Calculated properties

Task: estimate the HSE06 hybrid DFT result for interstitial oxygen in low-density amorphous InGaZnO4 (5.24 g/cm³) (at a site where it rests at charge 0 as a peroxide ion, with O bonded to Ga at 1.87 Å, Zn at 2.11 Å, and O bonded to Ga at 1.91 Å, In at 2.54 Å) (remark: a learned potential made the glass; not checked against measurements, and a related check on crystals missed; a single hole may be bound too weakly; one site in one model; a lower form of another sort isn't counted).
Answer: effective electron–electron correlation energy U -0.96 eV